With rVV10, we obtain for a neutral Se vacancy defect (Vac_Se) (site 2 of 4) in Sn2PtS2Se4 (space group P3m1) (36-atom cell, from the pure elements) a ΔE_f of 0.97 eV.
With DFT-PBEsol, we obtain for N incorporated on the O sublattice (N_O) in BaB2PbO6 (space group R-3) (1 in 24) a ΔE_sub of 4.73 eV.